First-principles data

V2MoB4 [Immm] by r2SCAN → 3d-projected electron count per V site in the occupied bands 3.9, DOS-weighted average of E − E_F over occupied V 3d states -2.75 eV, 4d-projected electron count per Mo site in the occupied bands 5.1, DOS-weighted average of E − E_F over occupied Mo 4d states -4.57 eV, 2p-projected electron count per B site in the occupied bands 2.5, DOS-weighted average of E − E_F over occupied B 2p states -5.69 eV
AgSc(SeO3)2 [Pnma] by r2SCAN shifted to the HSE06 gap → refractive index n_a at 589 nm 1.88, real part of the refractive index for E ∥ b at 589 nm 1.99, real part of the refractive index for E ∥ c at 589 nm 1.95
Sr2ScZn3Sn4 [P-4m2] by r2SCAN → 5p-projected electron count per Sn site in the occupied bands 3.7, DOS-weighted average of E − E_F over occupied Sn 5p states -2.71 eV
K5BaNbP4 [Cc] by r2SCAN+rVV10 → CBM effective mass 3.00 m_0